Computed values

According to r²SCAN, the neutral Bi vacancy (site 1 of 2) in Sc4AsBi3 in Cmmm, #65 (32-atom cell) has a D(E) averaged from about 0.4 eV below to about 0.4 eV above EF of 0.402 states/eV per atom.
At the HISS level, a neutral Nb-on-Rh antisite defect in AuRhNb6 in Pm-3, #200 (32-atom cell) shows a D(E) averaged from about 0.4 eV below to about 0.4 eV above EF of 0.635 states/eV per atom.
According to r²SCAN, Bi substituting for Co in L10 CoPt in P4/mmm (1 in 16) has a D(E) averaged from about 0.4 eV below to about 0.4 eV above EF of 0.784 states/eV per atom, a spin polarisation of the electronic states near the Fermi level of -62.89 % and a largest on-site spin moment of 2.180 μB.
According to SOGGA, a Li dopant on a Ni site in In3Ni2 in P-3m1, #164 (1 in 12) has a D(E) averaged from about 0.4 eV below to about 0.4 eV above EF of 0.339 states/eV per atom.
At the r2SCAN+SOC level, Al2ScSi in P4/mmm, #123 shows a D(E) averaged from about 0.4 eV below to about 0.4 eV above EF of 0.376 states/eV per atom.
At the HISS level, AlPt4Sc2Ge in Amm2, #38 shows a D(E) averaged from about 0.4 eV below to about 0.4 eV above EF of 0.212 states/eV per atom.
At the GGA-PBEsol level, MnScSi in Pnma, #62 shows a D(E) averaged from about 0.4 eV below to about 0.4 eV above EF of 0.871 states/eV per atom, a spin polarisation of the electronic states near the Fermi level of -14.34 % and a largest on-site spin moment of 1.559 μB.
At the HISS level, the neutral O vacancy (next to 1 Ir) in In2IrO6 in Pnnm, #58 (36-atom cell) (remark: doubtful: the run may have ended in a false, metastable or unconverged electronic or spin state) shows a D(E) averaged from about 0.4 eV below to about 0.4 eV above EF of 0.187 states/eV per atom.
According to r²SCAN, Ru2Co3Al5 in P4/mmm has a D(E) averaged from about 0.4 eV below to about 0.4 eV above EF of 0.449 states/eV per atom.
At the r2SCAN+D3(BJ)+SOC level, a P dopant on a Se site in Y2TeSe in R3m, #160 (1 in 7) shows a D(E) averaged from about 0.4 eV below to about 0.4 eV above EF of 0.277 states/eV per atom.
According to BEEF-vdW, Y on a lattice site in bcc vanadium (1 in 32) has a D(E) averaged from about 0.4 eV below to about 0.4 eV above EF of 1.662 states/eV per atom.
At the GGA-PBEsol level, Al6CoSi2 in P-62m, #189 shows a D(E) averaged from about 0.4 eV below to about 0.4 eV above EF of 0.253 states/eV per atom, a VRH shear modulus G of 68.04 GPa, a Young's modulus (Voigt–Reuss–Hill average) of 168.1 GPa, a C11 of 209.4 GPa, a C12 of 70.28 GPa and a C13 of 54.43 GPa.
At the vdW-DF2 level, Zn substituting for Ga (14-fold site) in Rh2NiGa3 in P4/mmm (1 in 12) shows a D(E) averaged from about 0.4 eV below to about 0.4 eV above EF of 0.443 states/eV per atom.
At the r²SCAN level, Co3Pd in P4/mmm shows a D(E) averaged from about 0.4 eV below to about 0.4 eV above EF of 0.790 states/eV per atom, a spin polarisation of the electronic states near the Fermi level of -64.47 % and a largest on-site spin moment of 2.082 μB.
At the GGA-PBEsol level, a neutral O interstitial defect in CaSb3 in C2/m, #12 (32-atom cell) shows a D(E) averaged from about 0.4 eV below to about 0.4 eV above EF of 0.291 states/eV per atom.
At the GGA-PBEsol level, a Lu dopant on an Y site (5-fold site) in Ir3Y5 in Cc, #9 (1 in 20) shows a D(E) averaged from about 0.4 eV below to about 0.4 eV above EF of 0.734 states/eV per atom.
At the GGA-PBEsol level, VCs2Cl4Br2 in I4/mmm, #139 shows a D(E) averaged from about 0.4 eV below to about 0.4 eV above EF of 0.453 states/eV per atom, a spin polarisation of the electronic states near the Fermi level of 99.18 % and a largest on-site spin moment of 0.978 μB.
According to rVV10, CuBa2O3 in Immm, #71 has a D(E) averaged from about 0.4 eV below to about 0.4 eV above EF of 0.127 states/eV per atom.
According to rev-vdW-DF2, a neutral Pt-on-Se antisite in Ti3PtSe6 in R-3 (30-atom cell) (remark: doubtful: the average over energy may be far from the value at the Fermi level itself, and can even change the other way) has a D(E) averaged from about 0.4 eV below to about 0.4 eV above EF of 0.544 states/eV per atom.
At the GGA-PBEsol level, Al3Ga2NiSc3 in P31m, #157 shows a D(E) averaged from about 0.4 eV below to about 0.4 eV above EF of 0.338 states/eV per atom.
According to HSE06, the neutral Ge vacancy (next to 2 Ge, 2 Ir and 4 Ni) in NiIrGe2 in Pmc21, #26 (32-atom cell) has a D(E) averaged from about 0.4 eV below to about 0.4 eV above EF of 0.296 states/eV per atom.
According to optB86b-vdW, a Sn dopant on a Hf site in hafnium tritelluride in P21/m, #11 (25% Sn) has a D(E) averaged from about 0.4 eV below to about 0.4 eV above EF of 0.480 states/eV per atom.
According to HSE06, a neutral Y-on-Cu antisite defect in CuNiY in Pmma, #51 (24-atom cell) has a D(E) averaged from about 0.4 eV below to about 0.4 eV above EF of 0.493 states/eV per atom.
At the rVV10 level, Ga4MoVZr in I-4m2, #119 shows a D(E) averaged from about 0.4 eV below to about 0.4 eV above EF of 0.534 states/eV per atom.